DFT results

amorphous InGaZnO4 of low density (5.53 g/cm³), O atom (bonded to 1 In, 1 Ga and 1 Zn; 2.51 Å from the defect) at an O vacancy holding one H (charge -1; as H on metal; the missing O was bonded to 1 Ga and 2 Zn; nearest metals Zn at 1.8 Å, Zn at 2.5 Å, Ga at 2.7 Å, Zn at 3.4 Å and Ga at 3.8 Å) by LAK on r2SCAN geometries (remark: such values missed their lab check; a learned potential made the glass; metals trap two of the electrons, and in HSE06 such forms are almost never as stable as charge +1) -> ¹⁷O quadrupolar coupling constant C_Q 5.20 MHz